Calculated properties

harmonic transition-state theory on optB88-vdW//rev-vdW-DF2 run on breakup of surface-bound HCOOH into adsorbed HCO and OH fragments on the (110) face of molybdenum already carrying 10.7 CO per square nanometer, 1.12 nm² cell (remark: the same calculation in rev-vdW-DF2 missed its lab check on clean surfaces' barriers; the barrier may be too high, as the path starts above the reactants' lowest state; any barrier to entering the layer is left out) finished: log10 of the reaction probability per collision from the gas (300 °C, if the layer doesn't block it) = -6.2
harmonic transition-state theory on rev-vdW-DF2 run on reaction Rh(MeCp)(chd)* → Rh(cyclo[C(CH2)CHCHCHCH])(chd)* + H* on Rh(111) precovered with 7.6 CO per nm², 1.57 nm² cell, chd: 1,3-cyclohexadiene (remark: this method missed its lab check on clean surfaces' barriers; any barrier to entering the layer is left out; may be too fast, as any rise to the separated fragments isn't counted) finished: log10 of the reaction probability per collision from the gas (300 °C, if the layer doesn't block it) = 0.0
harmonic transition-state theory on rev-vdW-DF2 run on CH₃CH₂I* dissociation to C₂H₅* + I* on F/Ir(111) with 11.6 F atoms/nm², 1.03 nm² cell (remark: this method missed its lab check on clean surfaces' barriers; any barrier to entering the layer is left out) finished: log10 of the reaction probability per collision from the gas (300 °C, if the layer doesn't block it) = 0.0
harmonic transition-state theory on rev-vdW-DF2 run on surface step Ru(acac)2(CO)₂* → Ru(acac)2(CO)* + CO* on a slab of Ru(10-15) carrying 8.9 preadsorbed H atoms per nm², 1.69 nm² cell, acac: acetylacetonate (remark: this method missed its lab check on clean surfaces' barriers; any barrier to entering the layer is left out; may be too fast, as any rise to the separated fragments isn't counted) finished: log10 of the reaction probability per collision from the gas (300 °C, if the layer doesn't block it) = 0.0